When Sc₃Ni₄Sn₂ (space group P3̄m1) is calculated with DFT (r2SCAN), the ⟨ε2^inter⟩ (800–2500 nm) is 32.
We ran DFT (r2SCAN) on Ca2Ir4ZnP3 (space group P-4m2) and found that its ⟨ε2^inter⟩ (800–2500 nm) is 31.
We ran DFT (r2SCAN) on Ag₆AuBi (space group P6̄m2) and found that its ⟨ε2^inter⟩ (800–2500 nm) is 60.
We ran DFT (r2SCAN) on Zr₂Cu₂Sn (space group Cmmm) and found that its ⟨ε2^inter⟩ (800–2500 nm) is 30.
When La4PtTe2S (space group P2/m) is calculated with r2SCAN+rVV10, the ⟨ε2^inter⟩ (800–2500 nm) is 16.
We ran DFT (r2SCAN) on Ti3TaNi12 (space group P4/mmm) and found that its ⟨ε2^inter⟩ (800–2500 nm) is 22.
When ScRu2Ga (space group Fm-3m) is calculated with DFT (r2SCAN), the ⟨ε2^inter⟩ (800–2500 nm) is 40.
When Ba2Pt6GaGe (space group R-3m) is calculated with DFT (r2SCAN), the ⟨ε2^inter⟩ (800–2500 nm) is 26.